DFT results

Calculations on an H atom (neighbours In at 1.85 Å (which has 4 O), In at 2.04 Å (5 O); nearest O at 2.77 and 2.81 Å) at an O vacancy holding one H (charge -1; as H on metal; the missing O was bonded to 2 In and 1 Ga; nearest metals Ga at 1.9 Å, In at 2.0 Å, In at 2.2 Å, Zn at 3.3 Å and Zn at 3.4 Å) in amorphous InGaZnO4 of low density (4.75 g/cm³) with HSE06 on r2SCAN geometries (remark: such values missed their lab check, which had only other elements; a learned potential made the glass; the structure isn't a minimum in HSE06; metals trap two of the electrons, and in HSE06 such forms are almost never as stable as charge +1) yield a quadrupole coupling C_Q of ²H of 0.054 MHz and a field-gradient asymmetry η of 0.23.
With HSE06 on r2SCAN geometries, we obtain for an H atom (of a hydroxyl; nearest O at 0.995 and 1.77 Å; its O has Ga at 1.89 Å (which has 5 O), Zn at 1.93 Å (4 O)) at interstitial H (charge +1; as a hydroxyl; nearest metals Ga at 2.3 Å, Zn at 2.4 Å, Ga at 2.8 Å, In at 3.1 Å and Zn at 3.2 Å) in a-InGaZnO (In:Ga:Zn = 4:2:3) (remark: such values missed their lab check, which had only other elements; a learned potential made the glass) a quadrupole coupling C_Q of ²H of 0.209 MHz and a field-gradient asymmetry η of 0.05.
With LAK on r2SCAN geometries, we obtain for an H atom (neighbours Ga at 1.57 Å (which has 3 O); nearest O at 2.71 and 2.86 Å) at an O vacancy holding one H (charge +1; as H on metal; the missing O was bonded to 2 In and 1 Ga; nearest metals Ga at 1.8 Å, In at 2.6 Å, In at 2.6 Å, Ga at 2.9 Å and In at 3.6 Å) in indium gallium oxide (amorphous, 3 In per 1 Ga) (remark: such values missed their lab check, which had only other elements; a learned potential made the glass) a quadrupole coupling C_Q of ²H of 0.075 MHz and a field-gradient asymmetry η of 0.14.
With HSE06 on r2SCAN geometries, we obtain for an H atom (neighbours Zn at 1.66 Å (which has 3 O), Zn at 1.67 Å (3 O); nearest O at 2.57 and 2.63 Å) at interstitial H (charge -1; as H on metal; nearest metals Zn at 1.7 Å, Zn at 1.7 Å, Ga at 2.8 Å, Ga at 3.0 Å and Ga at 3.4 Å) in a-InGaZnO (In:Ga:Zn = 1:3:2) (remark: such values missed their lab check, which had only other elements; a learned potential made the glass; usually not the lowest form at this charge) a quadrupole coupling C_Q of ²H of 0.077 MHz and a field-gradient asymmetry η of 0.21.
Calculations on an H atom (neighbours Zn at 1.61 Å (which has 3 O), In at 2.17 Å (5 O); nearest O at 2.42 and 2.53 Å) at interstitial H (charge -1; as H on metal; nearest metals Zn at 1.6 Å, In at 2.2 Å, Ga at 2.2 Å, Ga at 3.3 Å and Zn at 3.6 Å) in a-InGaZnO (In:Ga:Zn = 1:2:1) with DFT (r2SCAN) (remark: such values missed their lab check, which had only other elements; a learned potential made the glass; usually not the lowest form at this charge; includes a lasting rearrangement of the glass) yield a quadrupole coupling C_Q of ²H of 0.063 MHz and a field-gradient asymmetry η of 0.31.
With DFT (r2SCAN), we obtain for an H atom (neighbours Zn at 1.67 Å (which has 4 O), In at 1.81 Å (5 O); nearest O at 2.48 and 2.73 Å) at an O vacancy holding one H (charge -1; as H on metal; the missing O was bonded to 2 In, 1 Ga and 1 Zn; nearest metals Ga at 1.9 Å, Zn at 1.9 Å, In at 2.1 Å, In at 2.3 Å and In at 3.7 Å) in a-InGaZnO (In:Ga:Zn = 3:1:2) (remark: such values missed their lab check, which had only other elements; a learned potential made the glass; metals trap two of the electrons, and in HSE06 such forms are almost never as stable as charge +1) a quadrupole coupling C_Q of ²H of 0.083 MHz and a field-gradient asymmetry η of 0.14.
With LAK on r2SCAN geometries, we obtain for an H atom (neighbours In at 1.84 Å (which has 4 O), In at 2.05 Å (5 O); nearest O at 2.96 and 2.96 Å) at an O vacancy holding one H (charge -1; as H on metal; the missing O was bonded to 4 In; nearest metals In at 1.9 Å, In at 2.4 Å, In at 2.7 Å, In at 2.9 Å and In at 3.5 Å) in a-InGaZnO (In:Ga:Zn = 2:1:1) (remark: such values missed their lab check, which had only other elements; a learned potential made the glass; it may ionize in a larger cell; metals trap two of the electrons, and in HSE06 such forms are almost never as stable as charge +1) a quadrupole coupling C_Q of ²H of 0.059 MHz and a field-gradient asymmetry η of 0.13.
With DFT (r2SCAN), we obtain for an H atom (neighbours In at 1.87 Å (which has 5 O), In at 2.23 Å (5 O), In at 2.25 Å (4 O); nearest O at 2.52 and 2.59 Å) at an O vacancy holding one H (charge -1; as H on metal; the missing O was bonded to 4 In; nearest metals In at 1.8 Å, In at 2.0 Å, In at 2.6 Å, In at 2.8 Å and In at 3.4 Å) in a-InGaZnO (In:Ga:Zn = 4:1:1) (remark: such values missed their lab check, which had only other elements; a learned potential made the glass; it may ionize in a larger cell; metals trap two of the electrons, and in HSE06 such forms are almost never as stable as charge +1) a quadrupole coupling C_Q of ²H of 0.029 MHz and a field-gradient asymmetry η of 0.53.
With LAK on r2SCAN geometries, we obtain for an H atom (of a hydroxyl; nearest O at 0.976 and 2.18 Å; its O has Zn at 2.02 Å (which has 5 O), Zn at 2.08 Å (4 O), In at 2.41 Å (3 O)) at interstitial H (charge -1; as a hydroxyl; nearest metals Zn at 2.4 Å, Zn at 2.4 Å, In at 2.6 Å, Zn at 2.7 Å and Zn at 2.7 Å) in a-InGaZnO (In:Ga:Zn = 1:3:6) (remark: such values missed their lab check, which had only other elements; a learned potential made the glass; metals trap two of the electrons, and in HSE06 such forms are almost never as stable as charge +1) a quadrupole coupling C_Q of ²H of 0.267 MHz and a field-gradient asymmetry η of 0.03.
Calculations on an H atom (neighbours In at 1.71 Å (which has 3 O), In at 1.98 Å (5 O); nearest O at 2.24 and 2.87 Å) at interstitial H (charge -1; as H on metal; nearest metals In at 1.7 Å, In at 2.0 Å, Ga at 3.2 Å, Ga at 3.5 Å and In at 3.5 Å) in indium gallium oxide (amorphous, 1 In per 1 Ga) with LAK on r2SCAN geometries (remark: such values missed their lab check, which had only other elements; a learned potential made the glass; usually not the lowest form at this charge; includes a lasting rearrangement of the glass) yield a quadrupole coupling C_Q of ²H of 0.075 MHz and a field-gradient asymmetry η of 0.29.
Calculations on an H atom (neighbours Zn at 1.69 Å (which has 3 O), In at 2.08 Å (4 O), In at 2.15 Å (4 O); nearest O at 2.64 and 2.70 Å) at an O vacancy holding one H (charge +1; as H on metal; the missing O was bonded to 2 In and 2 Zn; nearest metals Zn at 1.9 Å, In at 2.0 Å, In at 2.2 Å, Zn at 2.4 Å and Zn at 3.0 Å) in amorphous In-Ga-Zn oxide (In:Ga:Zn = 5:1:6) with LAK on r2SCAN geometries (remark: such values missed their lab check, which had only other elements; a learned potential made the glass) yield a quadrupole coupling C_Q of ²H of 0.043 MHz and a field-gradient asymmetry η of 0.45.
With LAK on r2SCAN geometries, we obtain for an H atom (neighbours Zn at 1.67 Å (which has 3 O), Zn at 1.74 Å (3 O); nearest O at 2.90 and 2.92 Å) at an O vacancy holding one H (charge -1; as H on metal; the missing O was bonded to 1 Ga and 2 Zn; nearest metals Zn at 1.8 Å, Zn at 2.1 Å, Zn at 2.7 Å, Zn at 2.7 Å and Ga at 2.9 Å) in gallium zinc oxide (amorphous, 1 Ga per 5 Zn) (remark: such values missed their lab check, which had only other elements; a learned potential made the glass; metals trap two of the electrons, and in HSE06 such forms are almost never as stable as charge +1) a quadrupole coupling C_Q of ²H of 0.051 MHz and a field-gradient asymmetry η of 0.55.
Calculations on an H atom (neighbours In at 1.80 Å (which has 5 O), In at 2.36 Å (6 O); nearest O at 2.55 and 2.57 Å) at an O vacancy holding one H (charge +1; as H on metal; the missing O was bonded to 2 In and 2 Ga; nearest metals In at 2.0 Å, Ga at 2.3 Å, In at 2.3 Å, Ga at 2.4 Å and In at 2.9 Å) in a-InGaZnO (In:Ga:Zn = 3:2:1) with HSE06 on r2SCAN geometries (remark: such values missed their lab check, which had only other elements; a learned potential made the glass) yield a quadrupole coupling C_Q of ²H of 0.052 MHz and a field-gradient asymmetry η of 0.15.
With DFT (r2SCAN), we obtain for an H atom (of a hydroxyl; nearest O at 0.987 and 1.83 Å; its O has In at 2.25 Å (which has 6 O), In at 2.25 Å (6 O), In at 2.45 Å (5 O)) at an O vacancy holding two H (charge +2; as one H on metal and a hydroxyl; the missing O was bonded to 3 In; nearest metals In at 2.1 Å, In at 2.1 Å, In at 2.3 Å, In at 3.4 Å and In at 3.6 Å) in amorphous In-Zn oxide (In:Zn = 5:1) (remark: such values missed their lab check, which had only other elements; a learned potential made the glass; includes a lasting rearrangement of the glass) a quadrupole coupling C_Q of ²H of 0.232 MHz and a field-gradient asymmetry η of 0.08.
Calculations on an H atom (neighbours Ga at 1.54 Å (which has 3 O); nearest O at 2.31 and 2.63 Å) at an O vacancy holding one H (charge -1; as H on metal; the missing O was bonded to 1 In and 2 Ga; nearest metals Ga at 1.5 Å, In at 1.6 Å, Ga at 2.3 Å, Ga at 3.3 Å and Zn at 3.6 Å) in a-InGaZnO (In:Ga:Zn = 1:4:1) with HSE06 on r2SCAN geometries (remark: such values missed their lab check, which had only other elements; a learned potential made the glass; metals trap two of the electrons, and in HSE06 such forms are almost never as stable as charge +1) yield a quadrupole coupling C_Q of ²H of 0.079 MHz and a field-gradient asymmetry η of 0.09.
With DFT (r2SCAN), we obtain for an H atom (of a hydroxyl; nearest O at 0.970 and 1.91 Å; its O has In at 2.08 Å (which has 5 O), In at 2.13 Å (6 O)) at interstitial H (charge +1; as a hydroxyl; nearest metals In at 2.5 Å, In at 2.7 Å, Ga at 2.7 Å, In at 2.8 Å and In at 2.9 Å) in a-InGaZnO (In:Ga:Zn = 10:1:1) (remark: such values missed their lab check, which had only other elements; a learned potential made the glass; includes a lasting rearrangement of the glass) a quadrupole coupling C_Q of ²H of 0.280 MHz and a field-gradient asymmetry η of 0.01.
Calculations on an H atom (neighbours Zn at 1.70 Å (which has 3 O), In at 1.97 Å (5 O), In at 2.37 Å (4 O); nearest O at 2.35 and 2.64 Å) at an O vacancy holding one H (charge -1; as H on metal; the missing O was bonded to 2 In and 2 Zn; nearest metals Zn at 1.9 Å, Zn at 2.0 Å, In at 2.2 Å, In at 2.4 Å and Zn at 3.3 Å) in indium zinc oxide (amorphous, 1 In per 2 Zn) with DFT (r2SCAN) (remark: such values missed their lab check, which had only other elements; a learned potential made the glass; it may ionize in a larger cell; metals trap two of the electrons, and in HSE06 such forms are almost never as stable as charge +1) yield a quadrupole coupling C_Q of ²H of -0.039 MHz and a field-gradient asymmetry η of 0.58.
Calculations on an H atom (of a hydroxyl; nearest O at 0.976 and 2.05 Å; its O has In at 2.11 Å (which has 6 O), In at 2.24 Å (5 O)) at interstitial H (charge -1; as a hydroxyl; nearest metals In at 2.6 Å, In at 2.7 Å, Ga at 2.9 Å, Ga at 3.0 Å and Ga at 3.2 Å) in amorphous In-Ga oxide (In:Ga = 1:2) with HSE06 on r2SCAN geometries (remark: such values missed their lab check, which had only other elements; a learned potential made the glass; metals trap two of the electrons, and in HSE06 such forms are almost never as stable as charge +1; includes a lasting rearrangement of the glass) yield a quadrupole coupling C_Q of ²H of 0.262 MHz and a field-gradient asymmetry η of 0.07.
Calculations on an H atom (of a hydroxyl; nearest O at 0.967 and 2.45 Å; its O has Ga at 2.15 Å (which has 5 O), In at 2.16 Å (5 O)) at interstitial H (charge +1; as a hydroxyl; nearest metals Ga at 2.6 Å, In at 2.6 Å, In at 2.6 Å, In at 3.0 Å and Zn at 3.2 Å) in amorphous In-Ga-Zn oxide (In:Ga:Zn = 3:1:1) with LAK on r2SCAN geometries (remark: such values missed their lab check, which had only other elements; a learned potential made the glass) yield a quadrupole coupling C_Q of ²H of 0.300 MHz and a field-gradient asymmetry η of 0.03.
Calculations on an H atom (of a hydroxyl; nearest O at 1.007 and 1.57 Å; its O has Zn at 1.91 Å (which has 4 O), Zn at 1.97 Å (4 O), Zn at 2.12 Å (5 O)) at interstitial H (charge -1; as a hydroxyl; nearest metals Zn at 2.5 Å, Zn at 2.6 Å, Zn at 2.6 Å, In at 2.9 Å and In at 2.9 Å) in a-InGaZnO (In:Ga:Zn = 5:1:3) with HSE06 on r2SCAN geometries (remark: such values missed their lab check, which had only other elements; a learned potential made the glass; metals trap two of the electrons, and in HSE06 such forms are almost never as stable as charge +1; includes a lasting rearrangement of the glass) yield a quadrupole coupling C_Q of ²H of 0.174 MHz and a field-gradient asymmetry η of 0.02.